hexagonal wurtzite Zn0.67Mg0.33O(0001) slab between the Ta-terminated (111) surfaces of two TaC electrodes shorted together, 8 cation layers thick, ordered alloy with zigzag minority-cation chains, rock-salt TaC strained to match the film, single domain / r²SCAN+rVV10 (remark: not checked against measurements; an interface reacted) / out-of-plane strain at the film centre with respect to bulk constrained to the same in-plane lattice 0.0 %